First-principles data

Calculations on F on O's site in amorphous In-Ga-Zn oxide (In:Ga:Zn = 5:1:3) (at an O site originally bonded to Zn at 2.10 Å, In at 2.10 Å, In at 2.12 Å, In at 2.33 Å) with HISS (remark: a learned potential made the glass; not checked against measurements; one site in one model) yield a reaction energy for filling the oxygen vacancy with ½F2 (charge state 0 → +1, Fermi level at the CBM, negative if favorable) of -4.32 eV and a reaction energy for filling the oxygen vacancy with ½F2 (charge state +2 → +1, Fermi level at the CBM, negative if favorable) of -4.77 eV. Calculations on fluorine substituting for oxygen in amorphous indium zinc oxide with In:Zn = 2:1 (at an O site originally bonded to In at 2.13 Å, In at 2.17 Å, In at 2.18 Å, In at 2.24 Å) with hybrid DFT (HSE06) (remark: a learned potential made the glass; not checked against measurements; one site in one model) yield a reaction energy for filling the oxygen vacancy with ½F2 (charge state +2 → +1, Fermi level at the CBM, negative if favorable) of -3.26 eV. With HSE06 (relaxed in HSE06), we obtain for N on O's site in amorphous In-Ga-Zn oxide (In:Ga:Zn = 1:1:2) (mean over sites) (remark: a learned potential made the glass; not checked against measurements, and a related check on crystals missed) a reaction energy for filling the oxygen vacancy with ½N2 (charge state 0 → -1, Fermi level at the CBM, negative if favorable) of 0.24 eV and a reaction energy for filling the oxygen vacancy with ½N2 (charge state +2 → -1, Fermi level at the CBM, negative if favorable) of -0.29 eV. Calculations on fluorine substituting for oxygen in amorphous InGaZnO4 with a low density of 5.24 g/cm³ (at an O site originally bonded to Ga at 1.83 Å, Zn at 1.98 Å, In at 2.05 Å) with hybrid DFT (HSE06) (remark: a learned potential made the glass; not checked against measurements; one site in one model) yield a reaction energy for filling the oxygen vacancy with ½F2 (charge state 0 → +1, Fermi level at the CBM, negative if favorable) of -3.65 eV and a reaction energy for filling the oxygen vacancy with ½F2 (charge state +2 → +1, Fermi level at the CBM, negative if favorable) of -4.80 eV. With HISS, we obtain for nitrogen substituting for oxygen in amorphous gallium zinc oxide with Ga:Zn = 1:5 (at an O site originally bonded to Ga at 1.82 Å, Ga at 1.84 Å, Zn at 1.98 Å) (remark: a learned potential made the glass; not checked against measurements, and a related check on crystals missed; one site in one model) a reaction energy for filling the oxygen vacancy with ½N2 (charge state 0 → -1, Fermi level at the CBM, negative if favorable) of -1.05 eV and a reaction energy for filling the oxygen vacancy with ½N2 (charge state +2 → -1, Fermi level at the CBM, negative if favorable) of -1.85 eV. With HSE06 (relaxed in HSE06), we obtain for Cl on O's site in amorphous In-Ga-Zn oxide (In:Ga:Zn = 4:1:1) (at an O site originally bonded to Zn at 1.96 Å, In at 2.09 Å, In at 2.14 Å, In at 2.20 Å) (remark: a learned potential made the glass; not checked against measurements; one site in one model; includes a lasting rearrangement of the glass) a reaction energy for filling the oxygen vacancy with ½Cl2 (charge state 0 → +1, Fermi level at the CBM, negative if favorable) of -1.78 eV and a reaction energy for filling the oxygen vacancy with ½Cl2 (charge state +2 → +1, Fermi level at the CBM, negative if favorable) of -1.19 eV. With HISS, we obtain for fluorine substituting for oxygen in amorphous indium gallium oxide with In:Ga = 1:5 (at an O site originally bonded to Ga at 1.83 Å, Ga at 1.85 Å, In at 2.13 Å) (remark: a learned potential made the glass; not checked against measurements; one site in one model) a reaction energy for filling the oxygen vacancy with ½F2 (charge state 0 → +1, Fermi level at the CBM, negative if favorable) of -3.79 eV and a reaction energy for filling the oxygen vacancy with ½F2 (charge state +2 → +1, Fermi level at the CBM, negative if favorable) of -6.62 eV. Calculations on F on O's site in amorphous In-Zn oxide (In:Zn = 1:1) (at an O site originally bonded to Zn at 1.95 Å, In at 2.07 Å, Zn at 2.08 Å, In at 2.14 Å) with DFT (r2SCAN) (remark: a learned potential made the glass; not checked against measurements; one site in one model) yield a reaction energy for filling the oxygen vacancy with ½F2 (charge state 0 → +1, Fermi level at the CBM, negative if favorable) of -4.83 eV and a reaction energy for filling the oxygen vacancy with ½F2 (charge state +2 → +1, Fermi level at the CBM, negative if favorable) of -4.48 eV. Calculations on F on O's site in amorphous In-Zn oxide (In:Zn = 1:2) (at an O site originally bonded to Zn at 1.95 Å, Zn at 1.98 Å, In at 2.17 Å, In at 2.28 Å) with HISS (remark: a learned potential made the glass; not checked against measurements; one site in one model) yield a reaction energy for filling the oxygen vacancy with ½F2 (charge state 0 → +1, Fermi level at the CBM, negative if favorable) of -4.88 eV and a reaction energy for filling the oxygen vacancy with ½F2 (charge state +2 → +1, Fermi level at the CBM, negative if favorable) of -3.42 eV. Calculations on fluorine substituting for oxygen in amorphous gallium zinc oxide with Ga:Zn = 1:1 (at an O site originally bonded to Ga at 1.79 Å, Zn at 1.90 Å, Zn at 1.95 Å) with HISS (remark: a learned potential made the glass; not checked against measurements; one site in one model) yield a reaction energy for filling the oxygen vacancy with ½F2 (charge state 0 → +1, Fermi level at the CBM, negative if favorable) of -3.89 eV and a reaction energy for filling the oxygen vacancy with ½F2 (charge state +2 → +1, Fermi level at the CBM, negative if favorable) of -6.37 eV. Calculations on chlorine substituting for oxygen in amorphous indium gallium oxide with In:Ga = 1:2 (at an O site originally bonded to Ga at 1.86 Å, Ga at 1.87 Å, Ga at 2.06 Å) with HISS (remark: a learned potential made the glass; not checked against measurements; one site in one model; includes a lasting rearrangement of the glass) yield a reaction energy for filling the oxygen vacancy with ½Cl2 (charge state 0 → +1, Fermi level at the CBM, negative if favorable) of -2.36 eV and a reaction energy for filling the oxygen vacancy with ½Cl2 (charge state +2 → +1, Fermi level at the CBM, negative if favorable) of -2.68 eV. Calculations on N_O in amorphous In-Ga-Zn-O (In:Ga:Zn = 3:2:1) (at an O site originally bonded to Ga at 1.97 Å, In at 2.12 Å, In at 2.19 Å, In at 2.22 Å) with HISS (remark: a learned potential made the glass; not checked against measurements, and a related check on crystals missed; one site in one model) yield a reaction energy for filling the oxygen vacancy with ½N2 (charge state 0 → -1, Fermi level at the CBM, negative if favorable) of -0.41 eV and a reaction energy for filling the oxygen vacancy with ½N2 (charge state +2 → -1, Fermi level at the CBM, negative if favorable) of -0.80 eV. With hybrid DFT (HSE06), we obtain for F_O in amorphous In-Ga-Zn-O (In:Ga:Zn = 3:1:2) (at an O site originally bonded to In at 2.09 Å, In at 2.10 Å, In at 2.15 Å) (remark: a learned potential made the glass; not checked against measurements; one site in one model) a reaction energy for filling the oxygen vacancy with ½F2 (charge state 0 → +1, Fermi level at the CBM, negative if favorable) of -4.47 eV and a reaction energy for filling the oxygen vacancy with ½F2 (charge state +2 → +1, Fermi level at the CBM, negative if favorable) of -3.68 eV. With HISS, we obtain for N_O in amorphous In-Ga-Zn-O (In:Ga:Zn = 1:3:2) (at an O site originally bonded to Ga at 1.85 Å, Ga at 1.87 Å, Ga at 1.89 Å) (remark: a learned potential made the glass; not checked against measurements, and a related check on crystals missed; one site in one model) a reaction energy for filling the oxygen vacancy with ½N2 (charge state 0 → -1, Fermi level at the CBM, negative if favorable) of -2.06 eV and a reaction energy for filling the oxygen vacancy with ½N2 (charge state +2 → -1, Fermi level at the CBM, negative if favorable) of -2.33 eV. With hybrid DFT (HSE06), we obtain for fluorine substituting for oxygen in amorphous indium gallium oxide with In:Ga = 1:1 (at an O site originally bonded to Ga at 1.84 Å, Ga at 1.84 Å, In at 2.18 Å) (remark: a learned potential made the glass; not checked against measurements; one site in one model) a reaction energy for filling the oxygen vacancy with ½F2 (charge state 0 → +1, Fermi level at the CBM, negative if favorable) of -4.29 eV and a reaction energy for filling the oxygen vacancy with ½F2 (charge state +2 → +1, Fermi level at the CBM, negative if favorable) of -4.01 eV. With HISS, we obtain for fluorine substituting for oxygen in amorphous indium zinc oxide with In:Zn = 5:1 (at an O site originally bonded to Zn at 2.07 Å, In at 2.16 Å, In at 2.19 Å, In at 2.33 Å) (remark: a learned potential made the glass; not checked against measurements; one site in one model) a reaction energy for filling the oxygen vacancy with ½F2 (charge state 0 → +1, Fermi level at the CBM, negative if favorable) of -5.38 eV and a reaction energy for filling the oxygen vacancy with ½F2 (charge state +2 → +1, Fermi level at the CBM, negative if favorable) of -4.00 eV. Calculations on F on O's site in amorphous In-Ga-Zn oxide (In:Ga:Zn = 10:1:1) (at an O site originally bonded to Ga at 1.87 Å, In at 2.19 Å, In at 2.31 Å) with hybrid DFT (HSE06) (remark: a learned potential made the glass; not checked against measurements; one site in one model) yield a reaction energy for filling the oxygen vacancy with ½F2 (charge state 0 → +1, Fermi level at the CBM, negative if favorable) of -5.29 eV and a reaction energy for filling the oxygen vacancy with ½F2 (charge state +2 → +1, Fermi level at the CBM, negative if favorable) of -4.36 eV. Calculations on nitrogen substituting for oxygen in amorphous indium zinc oxide with In:Zn = 1:3 (at an O site originally bonded to Zn at 1.96 Å, Zn at 1.96 Å, Zn at 2.00 Å, Zn at 2.05 Å) with HSE06 (relaxed in HSE06) (remark: a learned potential made the glass; not checked against measurements, and a related check on crystals missed; one site in one model) yield a reaction energy for filling the oxygen vacancy with ½N2 (charge state 0 → -1, Fermi level at the CBM, negative if favorable) of -0.01 eV and a reaction energy for filling the oxygen vacancy with ½N2 (charge state +2 → -1, Fermi level at the CBM, negative if favorable) of -0.06 eV. Calculations on nitrogen substituting for oxygen in amorphous gallium zinc oxide with Ga:Zn = 5:1 (at an O site originally bonded to Ga at 1.79 Å, Ga at 1.88 Å, Ga at 1.91 Å) with HSE06 (relaxed in HSE06) (remark: a learned potential made the glass; not checked against measurements, and a related check on crystals missed; one site in one model) yield a reaction energy for filling the oxygen vacancy with ½N2 (charge state 0 → -1, Fermi level at the CBM, negative if favorable) of -0.32 eV. Calculations on F_O in amorphous In-Ga-Zn-O (In:Ga:Zn = 4:2:3) (at an O site originally bonded to In at 2.09 Å, In at 2.19 Å, In at 2.24 Å, In at 2.28 Å) with DFT (r2SCAN) (remark: a learned potential made the glass; not checked against measurements; one site in one model) yield a reaction energy for filling the oxygen vacancy with ½F2 (charge state +2 → +1, Fermi level at the CBM, negative if favorable) of -4.22 eV. Calculations on F_O in amorphous In-Ga-Zn-O (In:Ga:Zn = 5:1:6) (at an O site originally bonded to Zn at 1.99 Å, In at 2.05 Å, Zn at 2.12 Å, In at 2.31 Å) with DD-PBE0 (remark: a learned potential made the glass; not checked against measurements; one site in one model) yield a reaction energy for filling the oxygen vacancy with ½F2 (charge state 0 → +1, Fermi level at the CBM, negative if favorable) of -4.12 eV and a reaction energy for filling the oxygen vacancy with ½F2 (charge state +2 → +1, Fermi level at the CBM, negative if favorable) of -5.24 eV. Calculations on chlorine substituting for oxygen in amorphous gallium zinc oxide with Ga:Zn = 2:1 (at an O site originally bonded to Ga at 1.87 Å, Ga at 1.90 Å, Ga at 1.94 Å) with DFT (r2SCAN) (remark: a learned potential made the glass; not checked against measurements; one site in one model) yield a reaction energy for filling the oxygen vacancy with ½Cl2 (charge state 0 → +1, Fermi level at the CBM, negative if favorable) of -1.66 eV and a reaction energy for filling the oxygen vacancy with ½Cl2 (charge state +2 → +1, Fermi level at the CBM, negative if favorable) of -2.45 eV. With HISS, we obtain for N_O in amorphous In-Ga-Zn-O (In:Ga:Zn = 2:1:3) (at an O site originally bonded to Ga at 1.87 Å, Zn at 1.97 Å, Zn at 2.02 Å, Zn at 2.20 Å) (remark: a learned potential made the glass; not checked against measurements, and a related check on crystals missed; one site in one model) a reaction energy for filling the oxygen vacancy with ½N2 (charge state 0 → -1, Fermi level at the CBM, negative if favorable) of -0.39 eV and a reaction energy for filling the oxygen vacancy with ½N2 (charge state +2 → -1, Fermi level at the CBM, negative if favorable) of 0.03 eV. Calculations on N_O in amorphous In-Ga-Zn-O (In:Ga:Zn = 2:1:1) (at an O site originally bonded to Ga at 1.86 Å, Ga at 1.90 Å, In at 2.05 Å) with hybrid DFT (HSE06) (remark: a learned potential made the glass; not checked against measurements, and a related check on crystals missed; one site in one model) yield a reaction energy for filling the oxygen vacancy with ½N2 (charge state 0 → -1, Fermi level at the CBM, negative if favorable) of 0.80 eV and a reaction energy for filling the oxygen vacancy with ½N2 (charge state +2 → -1, Fermi level at the CBM, negative if favorable) of 0.84 eV. With HSE06 (relaxed in HSE06), we obtain for Cl_O in a-Ga2O3 (at an O site originally bonded to Ga at 1.79 Å, Ga at 1.86 Å, Ga at 1.98 Å) (remark: a learned potential made the glass; not checked against measurements; one site in one model) a reaction energy for filling the oxygen vacancy with ½Cl2 (charge state 0 → +1, Fermi level at the CBM, negative if favorable) of 0.18 eV and a reaction energy for filling the oxygen vacancy with ½Cl2 (charge state +2 → +1, Fermi level at the CBM, negative if favorable) of -2.63 eV. Calculations on N on O's site in amorphous In-Ga-Zn oxide (In:Ga:Zn = 1:4:1) (at an O site originally bonded to Ga at 1.82 Å, Ga at 1.83 Å, Zn at 2.02 Å) with hybrid DFT (HSE06) (remark: a learned potential made the glass; not checked against measurements, and a related check on crystals missed; one site in one model) yield a reaction energy for filling the oxygen vacancy with ½N2 (charge state 0 → -1, Fermi level at the CBM, negative if favorable) of 0.00 eV and a reaction energy for filling the oxygen vacancy with ½N2 (charge state +2 → -1, Fermi level at the CBM, negative if favorable) of -1.58 eV. Calculations on fluorine substituting for oxygen in amorphous indium gallium oxide with In:Ga = 3:1 (at an O site originally bonded to Ga at 1.84 Å, Ga at 1.88 Å, In at 2.18 Å) with hybrid DFT (HSE06) (remark: a learned potential made the glass; not checked against measurements; one site in one model) yield a reaction energy for filling the oxygen vacancy with ½F2 (charge state 0 → +1, Fermi level at the CBM, negative if favorable) of -4.47 eV and a reaction energy for filling the oxygen vacancy with ½F2 (charge state +2 → +1, Fermi level at the CBM, negative if favorable) of -4.24 eV. Calculations on fluorine substituting for oxygen in amorphous indium gallium oxide with In:Ga = 2:1 (at an O site originally bonded to Ga at 1.81 Å, In at 2.14 Å, In at 2.28 Å) with HISS (remark: a learned potential made the glass; not checked against measurements; one site in one model) yield a reaction energy for filling the oxygen vacancy with ½F2 (charge state 0 → +1, Fermi level at the CBM, negative if favorable) of -4.87 eV and a reaction energy for filling the oxygen vacancy with ½F2 (charge state +2 → +1, Fermi level at the CBM, negative if favorable) of -4.60 eV. Calculations on F_O in amorphous In-Ga-Zn-O (In:Ga:Zn = 1:1:4) (mean over sites) with DD-PBE0 (remark: a learned potential made the glass; not checked against measurements; the sites that gave a value needn't be typical) yield a reaction energy for filling the oxygen vacancy with ½F2 (charge state 0 → +1, Fermi level at the CBM, negative if favorable) of -3.96 eV and a reaction energy for filling the oxygen vacancy with ½F2 (charge state +2 → +1, Fermi level at the CBM, negative if favorable) of -5.17 eV. Calculations on F on O's site in amorphous In-Ga-Zn oxide (In:Ga:Zn = 3:1:1) (at an O site originally bonded to In at 2.06 Å, In at 2.06 Å, In at 2.17 Å) with DD-PBE0 (remark: a learned potential made the glass; not checked against measurements; one site in one model) yield a reaction energy for filling the oxygen vacancy with ½F2 (charge state 0 → +1, Fermi level at the CBM, negative if favorable) of -3.59 eV and a reaction energy for filling the oxygen vacancy with ½F2 (charge state +2 → +1, Fermi level at the CBM, negative if favorable) of -4.81 eV. With HSE06 (relaxed in HSE06), we obtain for N_O in amorphous In-Ga-Zn-O (In:Ga:Zn = 2:3:1) (at an O site originally bonded to Ga at 1.88 Å, Ga at 2.02 Å, Zn at 2.12 Å, In at 2.22 Å) (remark: a learned potential made the glass; not checked against measurements, and a related check on crystals missed; one site in one model) a reaction energy for filling the oxygen vacancy with ½N2 (charge state 0 → -1, Fermi level at the CBM, negative if favorable) of -0.64 eV and a reaction energy for filling the oxygen vacancy with ½N2 (charge state +2 → -1, Fermi level at the CBM, negative if favorable) of -0.32 eV.